Simulation summary

Pd9Hf2Mg [P4/mmm] / r²SCAN / ħω_p (intraband, unscreened) 3.95 eV / smallest principal Drude plasma energy ħω_p 3.03 eV / energy of the lowest-lying plasmon 9.35 eV / solar absorptance of an opaque sample 46 % / visible light transmittance of a 10 nm film 11 % / hyperbolic window width 0.00 eV
Pd3Hf2 [Cmcm] / r²SCAN / ħω_p (intraband, unscreened) 4.10 eV / smallest principal Drude plasma energy ħω_p 3.41 eV / energy of the lowest-lying plasmon 11.66 eV / solar absorptance of an opaque sample 49 % / visible light transmittance of a 10 nm film 45 % / hyperbolic window width 0.00 eV
Hf3MnRh2 [P4/mmm] / r²SCAN / ħω_p (intraband, unscreened) 4.64 eV / smallest principal Drude plasma energy ħω_p 3.20 eV / energy of the lowest-lying plasmon 12.88 eV / solar absorptance of an opaque sample 45 % / visible light transmittance of a 10 nm film 26 % / hyperbolic window width 0.00 eV
InZn3Ag4Ba2 [P-4m2] / r²SCAN / ħω_p (intraband, unscreened) 4.13 eV / smallest principal Drude plasma energy ħω_p 3.47 eV / energy of the lowest-lying plasmon 8.29 eV / plasmonic figure of merit −ε′/ε″ at 633 nm 0.78 / solar absorptance of an opaque sample 27 % / visible light transmittance of a 10 nm film 31 %
Pt5Ca2Si2 [P4/mmm] / r²SCAN / ħω_p (intraband, unscreened) 3.65 eV / smallest principal Drude plasma energy ħω_p 3.34 eV / energy of the lowest-lying plasmon 13.28 eV / plasmonic figure of merit −ε′/ε″ at 633 nm 0.26 / solar absorptance of an opaque sample 37 % / visible light transmittance of a 10 nm film 19 %
Rh3Co [P63/mmc] / r²SCAN / ħω_p (intraband, unscreened) 5.64 eV / smallest principal Drude plasma energy ħω_p 5.29 eV / energy of the lowest-lying plasmon 9.05 eV / plasmonic figure of merit −ε′/ε″ at 633 nm 0.64 / solar absorptance of an opaque sample 26 % / visible light transmittance of a 10 nm film 11 %
Mg2Ga13 [R-3m] / r²SCAN / ħω_p (intraband, unscreened) 4.66 eV / smallest principal Drude plasma energy ħω_p 3.88 eV / energy of the lowest-lying plasmon 13.56 eV / plasmonic figure of merit −ε′/ε″ at 633 nm 0.38 / solar absorptance of an opaque sample 26 % / visible light transmittance of a 10 nm film 9 %
Pd2AgTe2 [C2/m] / r²SCAN / ħω_p (intraband, unscreened) 5.24 eV / smallest principal Drude plasma energy ħω_p 5.02 eV / energy of the lowest-lying plasmon 12.20 eV / plasmonic figure of merit −ε′/ε″ at 633 nm 0.99 / solar absorptance of an opaque sample 38 % / visible light transmittance of a 10 nm film 61 %
Sn3CuRu2Mg3 [P-62m] / r²SCAN / ħω_p (intraband, unscreened) 3.41 eV / smallest principal Drude plasma energy ħω_p 3.21 eV / energy of the lowest-lying plasmon 16.27 eV / solar absorptance of an opaque sample 48 % / visible light transmittance of a 10 nm film 30 % / hyperbolic window width 0.00 eV
ordered Sr0.5Ca0.5In0.5Ga0.5 [F-43m] / r²SCAN / ħω_p (intraband, unscreened) 5.15 eV / energy of the lowest-lying plasmon 10.59 eV / plasmonic figure of merit −ε′/ε″ at 633 nm 1.2 / solar absorptance of an opaque sample 31 % / visible light transmittance of a 10 nm film 43 % / interband ε2 averaged over 800–2500 nm 18
Ga4Pt3ScLa2 [P-4m2] / r²SCAN / ħω_p (intraband, unscreened) 3.97 eV / smallest principal Drude plasma energy ħω_p 2.05 eV / energy of the lowest-lying plasmon 13.71 eV / plasmonic figure of merit −ε′/ε″ at 633 nm 0.30 / solar absorptance of an opaque sample 41 % / visible light transmittance of a 10 nm film 30 %
Ni6NbGe [P-6m2] / r²SCAN / ħω_p (intraband, unscreened) 2.81 eV / smallest principal Drude plasma energy ħω_p 2.16 eV / energy of the lowest-lying plasmon 16.81 eV / solar absorptance of an opaque sample 39 % / visible light transmittance of a 10 nm film 13 % / hyperbolic window width 0.00 eV